Simulation summary

At the PBE0-D3(BJ)//ωB97X-D3(BJ) level, gaseous WF2(NH2) (name: amidodifluorotungsten) (remark: not checked against measurements; a ground state's spin is unsure) shows a vertical ionization energy of 7.73 eV, an adiabatic ionization energy of 7.64 eV, a vertical electron affinity of 0.54 eV and an adiabatic electron affinity of 0.76 eV.